First-principles data

TlBH4 (thallium(I) borohydride) (P42/nmc)
functional: r2SCAN0
enthalpy of formation: -0.09 eV per atom

Ag2GaAlSe2S2 (C2)
functional: r2SCAN
enthalpy of formation: -0.70 eV per atom

In2AlN3 (Cmc21)
functional: HSEsol
enthalpy of formation: -0.54 eV per atom

Li4Mn3Ti2O10 (P-1)
functional: r2SCAN+U
enthalpy of formation: -2.53 eV per atom

V2SnC MAX phase (P63/mmc)
functional: r2SCAN
enthalpy of formation: -0.39 eV per atom

Ni4GeSi3 (P21/m)
functional: r2SCAN
enthalpy of formation: -0.41 eV per atom

Hf5VSi4 (P4/m)
functional: r2SCAN
enthalpy of formation: -0.80 eV per atom

Rb3SbO3 (P213)
functional: r2SCAN+rVV10
enthalpy of formation: -1.68 eV per atom

Sc3MgRh2 (P4/mmm)
functional: r2SCAN
enthalpy of formation: -0.73 eV per atom

NaBa2ReO6 (I4/m)
functional: r2SCAN
enthalpy of formation: -2.55 eV per atom

Ti6AuIn (Pm-3)
functional: PBEsol
enthalpy of formation: -0.28 eV per atom

Ga2SbS4 (P4/nnc)
functional: r2SCAN+rVV10
enthalpy of formation: -0.66 eV per atom